Simulation summary

| Compound | System | Method | Length of the shortest adsorbate-to-surface I-O bond [Å] | Largest change in I–F bond distance upon adsorption [Å] |
|---|---|---|---|---|
| IF$_{5}$ adsorbed on hydroxylated α-Al$_{2}$O$_{3}$(0001) with 15.3 × 10¹⁴ bridging OH per cm² | not dissociated, surface concentration 0.73E14 cm-2 | r²SCAN+rVV10 | 2.64 | 0.066 |